* clean (100) surface of TiC, recoil ejection of C from the surface, 9.722 eV primary knock-on atom C in the topmost position, 5 C–Ti bonds to the slab, directed along the normal toward vacuum, 0.75 nm² cell, 0 K, one simulation: r2SCAN molecular dynamics net upward shift of the carbon atom 4.38 fs into the trajectory 0.54 Å, net upward shift of the carbon atom 9.17 fs into the trajectory 1.07 Å, net upward shift of the carbon atom 13.88 fs into the trajectory 1.51 Å, net upward shift of the carbon atom 20.71 fs into the trajectory 2.04 Å, net upward shift of the carbon atom 28.97 fs into the trajectory 2.58 Å, net upward shift of the carbon atom 37.34 fs into the trajectory 3.02 Å